Computed values

SnGe5N8 (F-43m) was studied in HSE, where its electron effective mass equals 0.20 electron masses.
Within HSE, B19 WIr (+1.2% uniaxial strain along [001]) is found to have a density of states within about 0.2 eV of the Fermi level of 0.498 states/eV per atom, an energy relative to the unstrained cell of 3.838 meV/atom and a uniaxial stress, positive in tension of 6.783 GPa.
Y6As5S (C2/m) was studied in r²SCAN, where its lattice constant a equals 7.076 Å, its lattice constant b equals 12.26 Å, its lattice constant c equals 7.077 Å, its density equals 5.395 g/cm³, its mean distance to the nearest neighbour equals 2.885 Å and its β of the conventional cell equals 109.5 °.
Within LMBJ, Rb2VF4 (I4/mmm) (spins parallel) is found to have a largest spin moment on one atom of 2.744 μB.
Within r²SCAN, V$_{2}$Al (Cmcm) (remark: doubtful: two programs disagree under PBEsol) is found to have a reflectance at 589 nm of 55.48 % and an extinction coefficient at 589 nm of 3.344.
Within EAM (force field), CoAg (P4/nmm) (remark: without LO-TO splitting) is found to have a highest zone-center phonon of 257 cm⁻¹.
W2Fe6SiGe3 (I4mm) (+2.4% biaxial strain in the (001) plane) was studied in r²SCAN, where its lattice constant a equals 4.022 Å, its lattice constant c equals 17.89 Å, its density equals 10.89 g/cm³, its mean distance to the nearest neighbour equals 2.452 Å, its shortest distance from Ge to its first shell of neighbours equals 2.399 Å and its longest distance from Ge to its first shell of neighbours equals 2.487 Å.
chromium(III) hydride (CrH$_{3}$) (Pm$\bar{3}$m) was studied in GGA-PBEsol, where its calculated band gap equals 0.00 eV.
Within r²SCAN, IrAlO$_{4}$ (I4$_{1}$md) (at 10 GPa) is found to have a refractive index at 589 nm of 2.265.
ZnAl2SnN4 (Pm) was studied in r²SCAN, where its volume equals 11.9 Å³ per atom.
Au$_{4}$InSb$_{3}$ (Cmmm) was studied in GGA-PBEsol, where its formation energy equals -0.08 eV per atom.
Within r²SCAN, FeBi$_{2}$F$_{8}$ (C2/m) (+0.5% biaxial strain in the (001) plane) is found to have a largest spin moment on one atom of 3.533 μB, an energy relative to the unstrained cell of 0.236 meV/atom and a mean in-plane stress, positive in tension of 0.544 GPa.
niccolite (nickel monoarsenide) (+1.5% biaxial strain in the (0001) plane) was studied in r²SCAN (remark: without LO-TO splitting), where its highest zone-center phonon equals 295 cm⁻¹.
Within rev-vdW-DF2, Nb3VSe10 (Pm) is found to have a calculated band gap of 0.00 eV.
fcc iridium (Fm$\bar{3}$m) (+3% shear strain between [110] and [001]) was studied in MEAM (force field), where its energy relative to the unstrained cell equals 10.72 meV/atom and its shear stress equals 8.091 GPa.
Within SevenNet-0 (machine-learned potential), AuAgF$_{6}$ (P312) is found to have a lowest optical phonon at the zone centre (negative if imaginary) of 73.73 cm⁻¹.